First-principles data

Q: What does r²SCAN+rVV10 give for the reaction Ru(tmm)(CO)3 → Ru(tmm)(CO)2* + CO* (Ru(tmm)(CO)3 = tricarbonyl(trimethylenemethane)ruthenium) at a full inhibitor layer of aniline (bound by aniline → C6H6N* + H*; 2.7 per nm²) on bare NiSi(010), in the setting Pnma, whose b is the shortest axis (1.13 nm² cell) (remark: not checked against measurements; from a constrained structure, not a true saddle; the slab has a lower form)?
A: The transition-state energy (relative to the separated reactants) is 0.32 eV, the activation barrier (from the adsorbed state) is 1.13 eV and the shift of the transition-state energy by the inhibitor (inhibited less uninhibited surface, each at its best site) is 1.80 eV.

Q: What does r²SCAN+rVV10 give for the reaction Hf(MeCp)2Me(OMe) → C14H19HfO* + H* (by C-H scission; Hf(MeCp)2Me(OMe) = methoxo(methyl)bis(methylcyclopentadienyl)hafnium) at a full inhibitor layer of (dimethylamino)trimethylsilane (bound by SiMe3(NMe2) → SiC5H14N* + ½ H2; 1.9 per nm²), less one molecule per cell, on clean (0001) surface of ruthenium (1.57 nm² of surface per supercell) (remark: not checked against measurements; an unconfirmed saddle; other bonds change too; the inhibitors move aside, over an unknown barrier)?
A: The transition-state energy (relative to the separated reactants) is -1.68 eV and the shift of the transition-state energy by the inhibitor (inhibited less uninhibited surface, each at its best site) is 0.64 eV.

Task: estimate the RPBE//r²SCAN+rVV10 result for the reaction CH3(g) + H* → CH4(g) (abstraction by a radical) at a surface N adatom on GaN (0001) growth surface, 2×2, with N adatoms and H surface coverage (slab model with a 1.05 nm² lateral cell) (remark: r2SCAN+rVV10 missed its lab check on barriers; a higher saddle may lie on the way; the barrier may be largely the molecule's release from another site).
Answer: transition-state energy (relative to the separated reactants) 0.39 eV and reverse barrier (from the adsorbed products) 0.36 eV

Task: estimate the HSE06-D3(BJ)//r²SCAN+rVV10 result for the reaction [C4H9O3P]H* + MoCl5 → [C4H9O3P]MoCl4* + HCl at a full inhibitor layer of butylphosphonic acid (bound by BuPO3H2 + OH* → PC4H10O3* + H2O; 1.4 per nm²), less one molecule per cell, on a-WO3 surface (4.1 OH nm⁻²) representing the native oxide of tungsten (1.46 nm² of surface per supercell) (remark: not checked against measurements; from a constrained structure, not a true saddle; one patch of a glass that a learned potential made; the true top may be higher).
Answer: transition-state energy (relative to the separated reactants) -0.63 eV and activation barrier (from the adsorbed state) 0.69 eV

Task: estimate the r²SCAN+rVV10 result for the reaction [C4H9S]* + Si2Cl6 → Cl* + [C4H9S]Si(SiCl3)Cl2 at a full inhibitor layer of butanethiol (bound by BuSH → C4H9S* + ½ H2; 6.1 per nm²), less one molecule per cell, on clean (111) surface of copper (1.48 nm² of surface per supercell) (remark: not checked against measurements).
Answer: transition-state energy (relative to the separated reactants) 1.52 eV, activation barrier (from the adsorbed state) 2.09 eV, reaction energy (from the separated reactants to the adsorbed products) 0.03 eV and reaction energy (from the separated reactants to the separated products) 0.51 eV

Q: What does optB88-vdW//r²SCAN+rVV10 give for the reaction [C4H7O2]* + HfCp(NMe2)3 → NMe2* + [C4H7O2]Hf(C5H5)(NMe2)2 (HfCp(NMe2)3 = (cyclopentadienyl)tris(dimethylamido)hafnium) at a full inhibitor layer of butanoic acid (bound by nPrCOOH + NH2* → C4H7O2* + NH3; 4.3 per nm²) on NH2/NH-terminated amorphous Si3N4 (4.3 NH2/nm², 4.3 NH/nm²) (1.16 nm² of surface per supercell) (remark: not checked against measurements; from a constrained structure, not a true saddle; its edge-sharing tetrahedra may be unusually reactive; one patch of a glass that a learned potential made; the slab has a lower form)?
A: The transition-state energy (relative to the separated reactants) is 5.74 eV and the activation barrier (from the adsorbed state) is 6.91 eV.

Q: What does r²SCAN+rVV10 give for the reaction MoO2(acac)2 → MoO(acac)2* + O* (MoO2(acac)2 = bis(acetylacetonato)dioxomolybdenum) on clean (110) surface of molybdenum (1.54 nm² of surface per supercell) (remark: this method missed its lab check on barriers; a higher saddle may lie on the way; a lower path may exist; an unconfirmed saddle; other bonds change too)?
A: The transition-state energy (relative to the separated reactants) is -6.34 eV and the largest barrier from a minimum on the path itself is 0.00 eV.

Q: What does r²SCAN+rVV10 give for the reaction [C6H6N]* + MoO2Cl2 → Cl* + [C6H6N]MoO2Cl at a full inhibitor layer of aniline (bound by aniline + OH* → C6H6N* + H2O; 4.5 per nm²) on a-Al2O3 with a surface OH coverage of 7.2 per nm² (1.11 nm² of surface per supercell) (remark: not checked against measurements; from a constrained structure, not a true saddle; one patch of a glass that a learned potential made; the constraint may raise the top; the slab has a lower form)?
A: The transition-state energy (relative to the separated reactants) is 0.98 eV and the activation barrier (from the adsorbed state) is 1.29 eV.

Task: estimate the r²SCAN+rVV10 result for the reaction Ru(EtCp)* + H2 → RuH(EtCp)* + H* (with that H on an atom that held the fragment) on O-bound (ethylcyclopentadienyl)ruthenium fragment from the reaction of (EtCp)2Ru with surface O-H (byproduct EtCpH) on amorphous TiO2 having 4.1 OH per nm² (1.46 nm² of surface per supercell) (remark: not checked against measurements; one patch of a glass that a learned potential made).
Answer: transition-state energy (relative to the separated reactants) 0.29 eV and reaction energy (from the separated reactants to the adsorbed products) -0.68 eV

Task: estimate the optB88-vdW//r²SCAN+rVV10 result for the reaction O-H* + SiH2(NEt2)2 → O-SiH(NEt2)2* + H2 (SiH2(NEt2)2 = bis(diethylamino)silane) on amorphous SiO2 with 4.1 OH per nm² (1.45 nm² cell) (remark: r2SCAN+rVV10 missed its lab check on barriers; one patch of a glass that a learned potential made; the slab has a lower form).
Answer: transition-state energy (relative to the separated reactants) -0.02 eV

Task: estimate the r²SCAN+rVV10 result for the reaction O-H* + HfCl4 → O-HfCl3* + HCl (first ligand exchange) on hydroxylated monoclinic HfO2(-111), with 2.3 terminal OH and 2.3 bridging OH per nm² (1.31 nm² cell) (remark: this method missed its lab check on barriers; a lower path may exist).
Answer: transition-state energy (relative to the separated reactants) -1.92 eV and reverse barrier (from an intermediate) 1.21 eV

Task: estimate the r²SCAN+rVV10 result for the reaction Hf(NMe2)4 → C8H23HfN4* + H* (by C-H scission; Hf(NMe2)4 = tetrakis(dimethylamido)hafnium) at a full inhibitor layer of butanethiol (bound by BuSH → C4H9S* + ½ H2; 6.1 per nm²), less one molecule per cell, on clean (0001) surface of cobalt (1.47 nm² of surface per supercell) (remark: not checked against measurements; a surface atom is drawn up, over an unknown barrier; from a constrained structure, not a true saddle).
Answer: transition-state energy (relative to the separated reactants) 2.78 eV and activation barrier (from the adsorbed state) 3.40 eV

Q: What does rev-vdW-DF2//r²SCAN+rVV10 give for the reaction [C4H9S]* + Ru(EtCp)2 → EtCp* + [C4H9S]Ru(EtCp) (Ru(EtCp)2 = bis(ethylcyclopentadienyl)ruthenium) at a full inhibitor layer of butanethiol (bound by BuSH + OH* → C4H9S* + H2O; 5.7 per nm²), less one molecule per cell, on wurtzite CoO(0001) with 5.7 bridging OH per nm² (a model of cobalt's native oxide) (1.40 nm² cell) (remark: not checked against measurements; from a constrained structure, not a true saddle; its electronic state is in doubt; this method nearly closes the oxide's gap)?
A: The transition-state energy (relative to the separated reactants) is 5.95 eV and the activation barrier (from the adsorbed state) is 6.47 eV.

Q: What does rev-vdW-DF2//r²SCAN+rVV10 give for the reaction O-H* + Si(OEt)4 → O-Si(OEt)3* + EtOH (first ligand exchange) on OH-terminated amorphous InGaZnO4 (6.9 OH/nm²) (slab model with a 1.16 nm² lateral cell) (remark: r2SCAN+rVV10 missed its lab check on barriers; one patch of a glass that a learned potential made)?
A: The transition-state energy (relative to the separated reactants) is -0.43 eV, the reverse barrier (from the adsorbed products) is 1.19 eV and the overall barrier (largest rise from any state to a later one, desorption included) is 0.70 eV.

Q: What does rev-vdW-DF2//r²SCAN+rVV10 give for the reaction Mo(NtBu)2(NMe2)2 → Mo(NtBu)(NMe2)2* + NtBu* (Mo(NtBu)2(NMe2)2 = bis(tert-butylimido)bis(dimethylamido)molybdenum) at a full inhibitor layer of acetylacetone (enol) (bound by Hacac → C5H7O2* + ½ H2; 2.7 per nm²), less one molecule per cell, on clean (110) surface of tungsten (1.48 nm² of surface per supercell) (remark: not checked against measurements; the inhibitors move aside, over an unknown barrier)?
A: The transition-state energy (relative to the separated reactants) is 1.25 eV, the activation barrier (from the adsorbed state) is 1.43 eV, the shift of the transition-state energy by the inhibitor (inhibited less uninhibited surface, each at its best site) is 5.70 eV and the reaction energy (from the separated reactants to the adsorbed products) is 0.39 eV.

Q: What does r²SCAN on r²SCAN+rVV10 geometries give for the reaction Si-H + H2 → Si-H + H2 of one molecule with one Si-H bond in hydrogenated amorphous silicon carbide (a-SiC:H, 42 at.% H, Si40C44H60 cell) (local environment of one 1.49 Å bond selected for an energetically low transition state: target Si linked to 1 H and 3 C, outgoing H to 1 Si) (remark: barely checked against measurements; the glass is a bond-switching model; other bonds change too; probably about 0.2 eV too low, to judge by coupled cluster on molecules)?
A: The transition-state energy (relative to the free gas and the empty glass) is 2.37 eV and the activation barrier (from the molecule's lowest state beside the bond) is 2.30 eV.